{"compound": "the reaction NbI5(g) + 13/4 SiH3N(CH3)2(g) → NbSi2(s) + 5/4 SiI4(g) + 13/4 CH3NCH2(g) + 13/2 H2(g)", "method": "ωB97M(2) with measured sublimation enthalpies and rev-vdW-DF2's formation energy of the solid", "remark": "the same calculation in ωB97M-V missed its lab check", "enthalpy of reaction at 298 K [eV]": 1.98}
{"compound": "two-atom system of uncharged K and Br in free space", "system": "energies in the center-of-mass system, collision at zero impact parameter, lowest state found", "method": "scalar-relativistic Hartree-Fock", "remark": "not checked against measurements", "closest-approach distance at 1000 eV [Å]": 0.537, "closest-approach distance at 3000 eV [Å]": 0.3652}
{"compound": "PtPb3Bi", "space_group": "P42/mnm", "system": "r2SCAN structure", "method": "LAK + Boltzmann transport with a constant mean free path", "remark": "the same calculation in r2SCAN missed its lab check; without dispersion, so weakly bound layers or chains may lie too far apart; the mean Hall coefficient's sign depends on the scattering that is assumed", "normal Hall coefficient at 295 K (low field along a, negative for n-type conduction) [×10⁻¹⁰ m³/C]": 0.450, "RH (ordinary, B → 0, B ∥ c, T = 295 K, negative if electron-like) [×10⁻¹⁰ m³/C]": -1.14, "direction-averaged ordinary low-field Hall coefficient RH at 295 K (negative for electrons) [×10⁻¹⁰ m³/C]": -0.080}
{"compound": "Si(100)-(2×1):Cl with one Cl on each dimer atom", "system": "etch step Cl2(g) → Cl (held as an anion, near the surface but with no covalent bond to it) + Cl (on the site's own Si and its neighbour Si), with the surface's Si-Si (the named bond) parted (the first reaction of Cl2 near the Si-Si dimer bond of (*Si)2(*SiCl)SiCl), lateral cell area of 1.18 nm²", "method": "r2SCAN+rVV10", "remark": "not checked against measurements", "ΔE_ads before reaction (negative if bound) [eV]": -0.18, "reaction energy referenced to the separated reactants [eV]": -0.27}
{"compound": "Y-doped polar orthorhombic ZrO2 (Pca2₁) with Y on 6.25% of cation sites and charge-compensating vacancies on 1.56% of O sites", "system": "in-plane lattice fixed to the polar phase's (111) plane at -2% biaxial strain, most stable orientation of this phase, one Zr30Y2O63 special quasirandom structure", "method": "PBEsol", "remark": "not checked against measurements", "shortest axis of the pseudocubic unit cell [Å]": 5.042, "length of the middle pseudocubic axis [Å]": 5.072, "max(apc, bpc, cpc) [Å]": 5.216}
{"compound": "an isolated pair of neutral Li and Xe atoms", "system": "lowest electronic state found, spin-unrestricted", "method": "scalar-relativistic Hartree-Fock", "remark": "unlike r2SCAN's", "Nα − Nβ at R = 0.125 Å": 3}
{"compound": "bulk Si (Fd-3m) containing In_Si defects at a site fraction of 0.463% (2.3×10²⁰ cm⁻³)", "system": "periodic dopants in the neutral charge state, lattice vectors of the r2SCAN-relaxed undoped host", "method": "r2SCAN", "average relative lattice constant change expected on relaxing the supercell [%]": 0.088, "lattice strain Δa/a0 normalised by the number of dopant atoms per unit volume [Å3]": 3.85}
{"compound": "ruthenium aluminide", "space_group": "Pm-3m, No. 221", "system": "freestanding 1.04 nm (100) film, 7 atomic layers thick, Al-terminated top and bottom, top side covered with 5.6 ordered O adatoms per nm², current in the [010] direction at 300 K", "method": "PBEsol on rescaled r2SCAN geometries", "remark": "not checked against measurements", "G_ball/W [G₀/nm]": 8.81, "ballistic electrical conductance divided by cross-section area [×10¹⁵ S/m²]": 0.656, "ratio of ballistic conductance per cross-sectional area to that of the bulk": 0.512, "(σ/τ)/(σ/τ)_bulk at equal constant τ": 0.443, "fraction of the adsorbate-free film's ballistic conductance along the same lattice direction": 0.813}
{"compound": "β-Si3N4(0001) with 6.0 NH2 and 6.0 NH per nm²", "system": "band of the C-H stretch of CH3 bonded to N (the 3rd highest in wavenumber of 4 such; one mode per cell) at the reacting site after the step N-H* + Hf(NEtMe)4 → N-Hf(NEtMe)3* + HNEtMe, 1.5 nm² cell", "method": "r2SCAN+rVV10", "remark": "not checked against measurements; the product may have lower forms", "per-cell infrared absorption intensity for light polarized normal to the surface [km/mol]": 36}
{"compound": "atomic Cl adsorbed on Si-terminated tetragonal WSi2(112)", "method": "detailed balance with unit sticking on optB88-vdW//rev-vdW-DF2", "remark": "the same calculation in rev-vdW-DF2 missed its lab check on binding energies", "log10(kd/s⁻¹) for desorption at 200 °C": -25.9, "log10(kd/s⁻¹) for desorption at 300 °C": -18.9, "log10(kd/s⁻¹) for desorption at 400 °C": -14.0}
{"compound": "the intrinsic stacking fault on (111) in a random fcc Ir0.667Ru0.333 alloy", "system": "without segregation", "method": "r2SCAN", "remark": "this method missed its lab check", "excess energy of the fault per unit area [mJ/m²]": 166}
{"compound": "CoSi2", "space_group": "Fm-3m", "system": "slip by [100] on (001), between atomic planes 1.37 Å apart, under 3% tensile strain along the plane's normal, counting the work against that constant stress", "method": "r2SCAN", "magnitude of the slip vector [Å]": 5.316}